Computed values

| compound | space group | case | theory | remark | top zone-centre optical mode [cm⁻¹] |
|---|---|---|---|---|---|
| NiAs-type SnPt | - | under uniaxial strain of -3% in the [11-20] direction, other dimensions fixed | MACE-MPA-0 (machine-learned potential) | without LO-TO splitting | 170 |
| ordered InCl0.25I0.75 | No. 156 | - | DFT (LDA) | without LO-TO splitting | 201 |